PBEsol on HSE06 geometries gives a vacancy of Al in wurtzite AlN (P63mc) (charge 0, spin 3/2, about C3v symmetry) a net spin magnetization summed over all Al sites of 0.07 electrons and a net spin magnetization summed over all N sites of 2.93 electrons.

DFT-HSE06 predicts that the Fe_Al defect in α-aluminum(III) oxide (#167) (spin-3/2 center with charge +2 and roughly C3 symmetry) has a net spin magnetization summed over all Al sites of 0.03 electrons, a net spin magnetization summed over all Fe sites of 2.84 electrons and a net spin magnetization summed over all O sites of 0.13 electrons.

DFT-HSE06 gives Al on Si's site next to S on Si's site in diamond cubic Si (Fd-3m) (charge 0, spin 1/2, about Cs symmetry) a net spin magnetization summed over all Al sites of 0.01 electrons, a net spin magnetization summed over all S sites of 0.06 electrons and a net spin magnetization summed over all Si sites of 0.92 electrons.

PBEsol on HSE06 geometries predicts that the (Al_Hf + V_O) complex in monoclinic hafnium(IV) oxide (q = +2, S = 1/2, 3-fold coordinated O site with a mean Hf–O distance of 2.08 Å, approximate C1 symmetry) has a net spin magnetization summed over all Al sites of -0.01 electrons, a net spin magnetization summed over all Hf sites of -0.01 electrons and a net spin magnetization summed over all O sites of 1.02 electrons.

r²SCAN on HSE06 geometries predicts that the Al_Ti defect in anatase titanium(IV) oxide (charge state 0, total spin 1/2, point group approx. Cs) (remark: a lower, rearranged state exists) has a net spin magnetization summed over all Al sites of -0.01 electrons, a net spin magnetization summed over all O sites of 1.06 electrons and a net spin magnetization summed over all Ti sites of -0.05 electrons.

DFT-HSE06 predicts that the Al_Si defect in alpha-quartz silicon(IV) oxide (#154) (spin-1 center in the +1 charge state, symmetry close to C2) (remark: HSE06, which gave the structure, may spread the hole too far) has a net spin magnetization summed over all Al sites of -0.02 electrons, a net spin magnetization summed over all O sites of 2.06 electrons and a net spin magnetization summed over all Si sites of -0.04 electrons.